DFT results

optB88-vdW//rev-vdW-DF2 gives the surface reaction CH3CCHCCH_ads → CH3CCH_ads + CHC_ads on NiSi2(111), Si termination (remark: not checked against measurements) a reaction energy E_rxn, non-interacting separate adsorbates of 1.31 eV. r2SCAN+rVV10//rev-vdW-DF2 gives the reaction Mo(CH2CHCH2)(CO)* → Mo(CH2CHCH2)* + CO* on Mo(321) (remark: this method puts whole depositions too far uphill) a reaction energy E_rxn, non-interacting separate adsorbates of 0.47 eV. r2SCAN+rVV10 predicts that the reaction NH2* + H* → NH* + H2(g) (elimination from an adsorbed fragment; the group's H leaves with the other site's H) at two neighbouring top atoms (In-NH2 and In-H) on InN(0001) with co-adsorbed H on surrounding sites (H on three top atoms in four, 1.30 nm² cell) (remark: not checked against measurements; the surface rearranged as it relaxed) has a net reaction energy to the desorbed, separated products of 1.24 eV, a ΔE(ads. products), pre-desorption reaction energy of 1.14 eV and a desorption energy of the volatile product of 0.10 eV. rev-vdW-DF2 predicts that the reaction Ir(cod)* + O* → Ir(cyclo[CCH2CH2CHCHCH2CH2CH])* + OH* on Ir(111) (cod: 1,5-cyclooctadiene) (remark: this method puts whole depositions too far uphill) has a reaction energy E_rxn, non-interacting separate adsorbates of 0.09 eV. RPBE//rev-vdW-DF2 gives the reaction cyclo[C(C(CH2)(CH3))CHCHC(CH3)CHCH]* → cyclo[C(C(CH2)2)CHCHC(CH3)CHCH]* + H* on Ru(10-15) (remark: not checked against measurements) a reaction energy E_rxn, non-interacting separate adsorbates of 0.07 eV. r2SCAN+rVV10//rev-vdW-DF2 gives CH3N* → CH3* + N* on Co/Si-terminated CoSi2(110) (remark: not checked against measurements) a reaction energy E_rxn, non-interacting separate adsorbates of 0.44 eV. r2SCAN+rVV10 predicts that the reaction Cl* + H* → HCl(g) (recombinative desorption) at neighbouring atoms of two dimers in one row (Si-Cl and Si-H) on otherwise clean Si(001) 2×1 surface with one Ga atom in the nearest equivalent outermost-layer site not bonded to the site (2.36 nm² cell) (remark: not checked against measurements) has a net reaction energy to the desorbed, separated products of 2.80 eV, a ΔE(ads. products), pre-desorption reaction energy of 2.43 eV and a desorption energy of the volatile product of 0.38 eV. RPBE//rev-vdW-DF2 predicts that HCl_ad → Cl_ad + H_ad on RhSi(011) (MnP-type, Si-terminated, axes b < a < c) (remark: not checked against measurements) has a reaction energy E_rxn, non-interacting separate adsorbates of -1.33 eV. rev-vdW-DF2//r2SCAN+rVV10 gives the reaction O-H* + Hf(NO3)4 → O-Hf(NO3)3* + HNO3 at a full inhibitor layer of bis(dimethylamino)dimethylsilane (bound by SiMe2(NMe2)2 + H* → SiC4H12N* + C2H7N; 2.1 per nm²) on amorphous SiO2 with 4.1 OH per nm² (1.45 nm² cell) (remark: not checked against measurements; one patch of a glass that a learned potential made; the slab has a lower form) a net reaction energy with reactants and products at infinite separation of 0.88 eV. r2SCAN+rVV10 predicts that the reaction Mo(CO)6 → Mo(CO)5* + CO at a full inhibitor layer of iodoethane (bound by EtI + H* → C2H5* + HI; 4.5 per nm²) on amorphous Al2O3 with 7.2 OH per nm² (1.11 nm² cell) (remark: not checked against measurements; one patch of a glass that a learned potential made; the slab has a lower form) has a ΔEr for forming the adsorbed products from the non-interacting reactants of 1.41 eV and a net reaction energy with reactants and products at infinite separation of 1.43 eV. RPBE//rev-vdW-DF2 predicts that CH3CH(CH3)N(a) → CH3C(CH3)N(a) + H(a) on the Al-terminated (001) face of θ-CuAl2 (remark: not checked against measurements) has a reaction energy E_rxn, non-interacting separate adsorbates of 0.93 eV. r2SCAN+rVV10//rev-vdW-DF2 predicts that the reaction TiCpCl2* → TiCpCl* + Cl* on Si-terminated C54-TiSi2(111) (remark: this method puts whole depositions too far uphill) has a reaction energy E_rxn, non-interacting separate adsorbates of -0.02 eV. rev-vdW-DF2//r2SCAN+rVV10 predicts that the reaction [C5H7O2]* + WCl5 → Cl* + [C5H7O2]WCl4* at a full inhibitor layer of acetylacetone (enol) (bound by Hacac → C5H7O2* + ½ H2; 2.7 per nm²) on bare W(110) surface (1.48 nm² cell) (remark: not checked against measurements) has a ΔEr for forming the adsorbed products from the non-interacting reactants of -0.66 eV. RPBE//rev-vdW-DF2 predicts that the surface reaction Rh(CH3CH(CH2)CH3)(ads) → Rh(ads) + CH3CH(CH2)CH3(ads) on RhAl(110), Al/Rh-terminated (remark: this method puts whole depositions too far uphill) has a reaction energy E_rxn, non-interacting separate adsorbates of 0.51 eV. optB88-vdW//r2SCAN+rVV10 predicts that the reaction Ru(EtCp)2 → C14H17Ru* + H* (by C-H scission; Ru(EtCp)2 = bis(ethylcyclopentadienyl)ruthenium) at a full inhibitor layer of acetic acid (bound by AcOH → C2H3O2* + ½ H2; 6.8 per nm²) on bare Co(0001) surface (1.47 nm² cell) (remark: not checked against measurements; the inhibitors move aside, over an unknown barrier) has a ΔEr for forming the adsorbed products from the non-interacting reactants of 1.10 eV. RPBE//rev-vdW-DF2 gives the reaction CHC* → CH* + C* on N/Ti-terminated TiN(100) (remark: not checked against measurements) a reaction energy E_rxn, non-interacting separate adsorbates of 2.11 eV. RPBE//rev-vdW-DF2 predicts that the reaction SiH3SiHSiH3* → SiH3SiH* + SiH3* on Si-terminated tetragonal WSi2(112) (remark: not checked against measurements) has a reaction energy E_rxn, non-interacting separate adsorbates of -0.46 eV. rev-vdW-DF2//r2SCAN+rVV10 gives the reaction [C6H5N]H* + Ru(EtCp)2 → [C6H5N]Ru(EtCp)* + EtCpH (Ru(EtCp)2 = bis(ethylcyclopentadienyl)ruthenium) at a full inhibitor layer of aniline (bound by aniline + OH* → C6H6N* + H2O; 3.9 per nm²) on amorphous Ta2O5 surface bearing 4.7 OH groups per nm² (1.27 nm² cell) (remark: not checked against measurements; one patch of a glass that a learned potential made; the separated products may be too high; the slab has a lower form) a net reaction energy with reactants and products at infinite separation of 2.22 eV. rev-vdW-DF2//r2SCAN+rVV10 predicts that the etch step (*Si)2GeCl2 → the surface without it + GeCl2(g) (GeCl2 leaving; once the site has reacted with 1 Cl2) on Si0.5Ge0.5(100)-(2×1) surface, each dimer atom capped by one Cl (at a site where one Ge atom starts bonded to Cl at 2.14, Cl at 2.24, Si at 2.37, Si at 2.46 Å, 1.22 nm² cell) (remark: not checked against measurements; includes the strain of a crowded layer; one random arrangement of the alloy) has a reaction energy with the adsorbed products as the final state of 0.34 eV. optB88-vdW//r2SCAN+rVV10 gives the reaction O-H* + MoF6 → O-MoF5* + HF on disordered RuO2 layer on Ru(0001), with 3.8 OH per nm² (a model of ruthenium's native oxide) (1.57 nm² cell) (remark: not checked against measurements; a structure isn't fully relaxed; its electronic state is in doubt; one patch of a glass that a learned potential made; the reference surface relaxed to a lower form) a ΔEr for forming the adsorbed products from the non-interacting reactants of -1.33 eV and a net reaction energy with reactants and products at infinite separation of -0.67 eV. HSE06-D3(BJ)//r2SCAN+rVV10 gives the reaction SiH3(g) + H* → SiH4(g) (abstraction by a radical) at a surface Ge atom on H-covered Ge(110) (1.36 nm² cell) (remark: not checked against measurements) a net reaction energy including product desorption, from separated reactants to separated products of -0.84 eV, a reaction energy to the adsorbed product state, referenced to the separated reactants, before desorption of -1.07 eV and a desorption energy of the volatile product of 0.22 eV. rev-vdW-DF2 predicts that Rh(CH2CHCH)(CO)2* dissociation into Rh(CO)2* and CH2CHCH* on Rh(211) (remark: this method puts whole depositions too far uphill) has a reaction energy E_rxn, non-interacting separate adsorbates of -0.03 eV. rev-vdW-DF2 predicts that the reaction Ru(chd)(CO)* → Ru(chd)* + CO* on Al-terminated RuAl(100) (chd: 1,3-cyclohexadiene) (remark: this method puts whole depositions too far uphill) has a reaction energy E_rxn, non-interacting separate adsorbates of 1.18 eV. rev-vdW-DF2//r2SCAN+rVV10 predicts that the reaction PH2* + H* → PH* + H2(g) (elimination from an adsorbed fragment; the group's H leaves with the other site's H, and its P atom bonds to that site) at two neighbouring atoms of a step's edge (Si-PH2 and Si-H) on otherwise H-saturated Si(001)(2×1) containing SB steps without rebonding (4.73 nm² cell) (remark: not checked against measurements) has a net reaction energy to the desorbed, separated products of 1.04 eV, a ΔE(ads. products), pre-desorption reaction energy of 0.97 eV and a desorption energy of the volatile product of 0.07 eV. RPBE//rev-vdW-DF2 gives the reaction Al(iPr-amd)* → Al* + iPr-amd* on Cu(111) (iPr-amd: N,N'-diisopropylacetamidinate) (remark: this method puts whole depositions too far uphill) a reaction energy E_rxn, non-interacting separate adsorbates of 2.51 eV. rev-vdW-DF2 predicts that breakdown of CoH(PF2)(PF3) already adsorbed on Al/Co-terminated CoAl(110) into CoH(PF2)* and PF3* (remark: this method puts whole depositions too far uphill) has a reaction energy E_rxn, non-interacting separate adsorbates of -0.02 eV. RPBE//rev-vdW-DF2 gives the breakup of adsorbed SiI3N(C(CH3)(NCH(CH3)2))(CH(CH3)2) into surface-bound iPr-amd and SiI3 fragments on the Ni-terminated δ-Ni2Si(100) slab (bulk axes b < a < c) (iPr-amd: N,N'-diisopropylacetamidinate) (remark: not checked against measurements; a lower, chelated state may have been missed) a reaction energy E_rxn, non-interacting separate adsorbates of -2.07 eV. RPBE//rev-vdW-DF2 predicts that CH2CCHCHCHCHCC* → CH2CCHCH* + CHCHCC* over the Si-terminated (011) facet of PtSi (b < a < c) (remark: not checked against measurements) has a reaction energy E_rxn, non-interacting separate adsorbates of -0.18 eV. rev-vdW-DF2//r2SCAN+rVV10 predicts that the reaction O-H* + Hf(NMe2)4 → O-Hf(NMe2)3* + HNMe2 (Hf(NMe2)4 = tetrakis(dimethylamido)hafnium) at a full inhibitor layer of chlorotrimethylsilane (bound by SiMe3Cl + H* → SiC3H9* + HCl; 2.5 per nm²) on amorphous HfO2 surface bearing 6.7 OH groups per nm² (1.19 nm² cell) (remark: not checked against measurements; a surface atom is drawn up, over an unknown barrier; one patch of a glass that a learned potential made) has a ΔEr for forming the adsorbed products from the non-interacting reactants of -0.38 eV and a net reaction energy with reactants and products at infinite separation of -0.01 eV. r2SCAN+rVV10//rev-vdW-DF2 predicts that the elementary step Mo(NH)Cl4* → Mo(NH)Cl3* + Cl* on β-Mo2N(001) (Mo/N termination) (remark: this method puts whole depositions too far uphill; the program warned about an electronic state) has a reaction energy E_rxn, non-interacting separate adsorbates of -0.76 eV. rev-vdW-DF2//r2SCAN+rVV10 predicts that the reaction O-H* + Mo(NtBu)2(NMe2)2 → O-Mo(NtBu)(NHtBu)(NMe2)2* (Mo(NtBu)2(NMe2)2 = bis(tert-butylimido)bis(dimethylamido)molybdenum) on amorphous TiO2 with 4.1 OH per nm² (1.46 nm² cell) (remark: not checked against measurements; one patch of a glass that a learned potential made) has a ΔEr for forming the adsorbed products from the non-interacting reactants of -1.97 eV. RPBE//rev-vdW-DF2 predicts that the reaction NH3* → NH2* + H* on Ni/Si-terminated NiSi(111) (remark: not checked against measurements) has a reaction energy E_rxn, non-interacting separate adsorbates of -0.49 eV.